Simulation summary

Task: estimate the OFR2 result for Lu2AsTe in R-3m.
Answer: computed band gap 0.00 eV

Q: What does HSE give for LaNi2Al3 in P6/mmm?
A: The B0 is 109 GPa.

Task: estimate the GGA-PBEsol result for Sb2SO6 in C2/c (-0.75% biaxial strain in the (010) plane).
Answer: computed minimum direct band gap 2.997 eV

Q: What does r²SCAN give for Ta3Ir in Pm-3n?
A: The density ρ is 17.98 g/cm3, the average nearest-neighbor distance is 2.646 Å, the unit cell dimension a is 5.140 Å and the ⟨d⟩ from the Ir site to its 12 NNs is 2.873 Å.

Q: What does DFT-LDA give for V3Cu in Cmmm (on the lattice of V3Pd)?
A: The computed band gap is 0.00 eV.

Q: What does HSE give for In2Al2NP3 in P3m1?
A: The lowest optical phonon frequency at Γ (imaginary shown as negative) is 62.67 cm-1.

Q: What does GGA-PBEsol give for BaSr2SnO in P4/mmm?
A: The computed band gap is 0.00 eV.

Q: What does WC give for Ba2LaTaO6 in R-3 (remark: doubtful: it includes the strain energy of another functional's geometry)?
A: The formation energy from the elements is -3.16 eV per atom.